Computed values

Pb2ZrTiO6 [No. 99]; DFT (PBE); bulk modulus: 70 GPa; vs measured: PbZr0.5Ti0.5O3 (alloy): bulk modulus = 76 GPa (ceramic, sample possibly porous)
Ti2N2IBr [Pmm2]; PBE+D3(BJ); bulk modulus: 47 GPa
In2CO [No. 187]; MACE-MPA-0 (machine-learned potential); bulk modulus: 96 GPa
Pd3CuSn2 [No. 71]; DFT (PBE); bulk modulus: 113 GPa
ordered Cd0.8Hg0.2Se [No. 160]; PET-OMat-S (machine-learned potential); bulk modulus: 44 GPa
W7Ru [No. 115]; PET-OMat-S (machine-learned potential); bulk modulus: 278 GPa
cubic PbHfO3; DFT-LDA; bulk modulus: 193 GPa; vs measured: PbHfO3 (orthorhombic perovskite, Pbam): bulk modulus = 142 GPa
LaTiAsO6 [No. 149]; SevenNet-l3i5 (machine-learned potential); bulk modulus: 136 GPa
hexagonal close-packed La; PET-OMat-S (machine-learned potential); bulk modulus: 22 GPa; vs measured: La (dhcp, P63/mmc): bulk modulus = 24.3 GPa
Zn2AsH [No. 123]; DFT (PBE); bulk modulus: 77 GPa
La2Mn3AuSi4 [No. 115]; PET-OMat-S (machine-learned potential); bulk modulus: 97 GPa
fluorite-type PtSn2; DFT (PBE); bulk modulus: 91 GPa